Compound & Symmetry & System & Functional & Computed VBM–CBM gap [eV] \\
\hline
Sn$_{3}$SeTe$_{2}$ & I4/mmm, no. 139 & at 3 GPa & HSE03 & 0.00 \\